Simulation summary

crystal & space group & system & method & lattice constant a [Å] & mean distance from the doped site to its 6 nearest neighbours [Å] & change in volume per atom [%] \\
\hline
rock-salt ScN & Fm-3m & Ti substituting for Sc, 1 in 16 & r2SCAN & 4.488 & 2.168 & -1.441 \\